Simulation summary

Formula; Space group; Case; Functional; Remark; Result
V6FeIr; Pm-3, no. 200; -; AM05; -; density of states within about 0.4 eV of the Fermi level 0.822 states/eV per atom
Ba3MgTaNbO9; P3m1; neutral Ba vacancy (site 2 of 3), 30-atom cell; BLYP; -; "net spin moment of the cell 1.997 μB; largest spin moment on one atom 0.317 μB"
ordered Ta1.5Nb1.5B4; P-1, no. 2; -; r2SCAN+rVV10; doubtful: it includes the strain energy of another functional's geometry; energy of formation -0.85 eV per atom
WVS3Se; Imm2, no. 44; Se_W^0 center, 24-atom supercell; DFT-LDA; -; "density of states within about 0.4 eV of the Fermi level 0.510 states/eV per atom; spin polarisation near the Fermi level -3.15 %; net spin moment of the cell 1.857 μB; largest spin moment on one atom 0.468 μB"
ordered Al0.75In0.25O; Amm2, no. 38; -; SG4; -; "mean electronic relative permittivity 4.659; long-wavelength refractive index (mean over directions) 2.158"
RuCo2Cu; P4/mmm, no. 123; -; DFT-LDA; -; "density of states within about 0.4 eV of the Fermi level 1.438 states/eV per atom; spin polarisation near the Fermi level -31.62 %; largest spin moment on one atom 1.628 μB"
ordered Mg0.4Zn0.6S0.2Se0.8; Imm2, no. 44; -; PET-OMat-S (machine-learned potential); -; "shear modulus (Hill average) 22.56 GPa; Young's modulus (Hill average) 59.24 GPa; Poisson's ratio (Hill average) 0.313; longitudinal speed of sound in a polycrystal 4.513 km/s; transverse speed of sound in a polycrystal 2.353 km/s; elastic Debye temperature 271.2 K"
Sn2HgS3; I4/mmm; (100) surface, 3.9 Å film; r2SCAN+SOC; -; ionization potential 5.69 eV
Y2ScAu2; P4/mbm; neutral O interstitial, 30-atom cell; GGA-PBEsol; -; density of states within about 0.4 eV of the Fermi level 1.044 states/eV per atom
ZrSn2SSe5; Cm, no. 8; sheet, N = 2 layers; mBEEF; doubtful; ionization potential 6.48 eV
NbIr; Pmma, no. 51; Zn_Ir center (site 1 of 2), 1/12 substitution; AM05; doubtful: the average over energy may be far from the value at the Fermi level itself, and can even change the other way; density of states within about 0.4 eV of the Fermi level 0.837 states/eV per atom
Lu5Sn3; P6_3/mcm, no. 193; Ti_Lu center (8-fold site), dopant: Ti, 10%; GGA-PBEsol; doubtful; "net spin moment of the cell 0.950 μB; largest spin moment on one atom 0.706 μB"
Fr2KCdF6; I4/m, no. 87; V_F^0 center (site 1 of 2), pure-element reservoirs, 30-atom supercell; SG4; doubtful: it includes the strain energy of another functional's geometry; defect formation energy 0.58 eV
Cd2Zn2Hg2S5Te; P1; -; HSE; -; energy of mixing from Cd2Zn4S5Te and Cd2Hg4S5Te in the P3 structure 4.376 meV/atom
ordered Sn0.5Ge0.5S0.375Se0.625; Pm, no. 6; Te_S center (site 2 of 3), 1/6 substitution; DFT-LDA; doubtful: it includes the strain energy of another functional's geometry; substitution energy 0.69 eV
TiWRu3CoNi2; P-4m2, no. 115; -; r²SCAN; -; volume 12.8 Å³ per atom